formula  symmetry  lab value  method  remark  result
LaScO₃ (lanthanum scandate)  R3̄  LaScO3 (Pnma): static permittivity = 30 (298 K)  DFT (PBEsol)  -  εs 23
intermetallic TaNbWMo  F4̄3m  -  DFT-LDA  -  atomic volume 16 Å³ per atom
Sb2SSeTe  P21/m  -  rVV10  without LO-TO splitting  ω_max(Γ) 239 cm⁻¹
Rb₂PdS₂ (rubidium palladium sulfide)  Immm  -  PET-OMat-S+D3(BJ) (machine-learned potential)  -  atomic volume 26 Å³ per atom